Simulation summary

- bare alpha-Al<sub>2</sub>O<sub>3</sub> (0001), surface Al atom (bonded to 3 O, and to O of the adsorbate; 0.3 Å above the adsorbate-free surface's top heavy atom) beside intact adsorbed Si(OEt)4, adsorbate coverage of 0.73 per nm²: HSE06 ΔSCF on r2SCAN+rVV10 geometries (remark: its lab check passed, but had no case like this) Al 2p3/2 binding energy shift relative to the substrate peak -0.06 eV